{"formula": "triclinic Li6Ge3IrO12", "sg": "P1, No. 1", "xc": "r2SCAN", "maximum local magnetic moment [Bohr magnetons]": 1.04, "magnetization [T]": 0.00, "energy of the lowest non-ferromagnetic order relative to the ferromagnetic state [meV per magnetic atom]": -58}
{"formula": "monoclinic Mn(OH)3·H2O", "sg": "Pc, No. 7", "xc": "r2SCAN+rVV10", "maximum local magnetic moment [Bohr magnetons]": 3.29, "magnetization [T]": 0.00, "energy of the lowest non-ferromagnetic order relative to the ferromagnetic state [meV per magnetic atom]": -3}
{"formula": "Fe3V2O8", "sg": "P-1", "xc": "r2SCAN+U", "remark": "the magnetic order is undecided", "maximum local magnetic moment [Bohr magnetons]": 3.92, "magnetization [T]": 0.16, "energy of the lowest non-ferromagnetic order relative to the ferromagnetic state [meV per magnetic atom]": -147}
{"formula": "MnWI5", "sg": "Cmme", "xc": "r2SCAN+U+rVV10", "maximum local magnetic moment [Bohr magnetons]": 4.49, "magnetization [T]": 0.00, "energy of the lowest non-ferromagnetic order relative to the ferromagnetic state [meV per magnetic atom]": -110.3}
{"formula": "triclinic Mn2SrO4", "sg": "P-1, No. 2", "xc": "r2SCAN+U+rVV10", "maximum local magnetic moment [Bohr magnetons]": 3.34, "magnetization [T]": 0.00, "energy of the lowest non-ferromagnetic order relative to the ferromagnetic state [meV per magnetic atom]": -52}
{"formula": "rhombohedral InFeZnO4", "sg": "R3m, No. 160", "xc": "r2SCAN+U", "maximum local magnetic moment [Bohr magnetons]": 3.82, "magnetization [T]": 0.00, "energy of the lowest non-ferromagnetic order relative to the ferromagnetic state [meV per magnetic atom]": -196}
{"formula": "trigonal KNbC3N3", "sg": "P-3m1, No. 164", "xc": "r2SCAN", "maximum local magnetic moment [Bohr magnetons]": 0.48, "magnetization [T]": 0.00, "energy of the lowest non-ferromagnetic order relative to the ferromagnetic state [meV per magnetic atom]": -63}
{"formula": "orthorhombic NiK2Br3Cl", "sg": "Immm, No. 71", "xc": "r2SCAN+rVV10", "maximum local magnetic moment [Bohr magnetons]": 1.49, "magnetization [T]": 0.00, "energy of the lowest non-ferromagnetic order relative to the ferromagnetic state [meV per magnetic atom]": -183}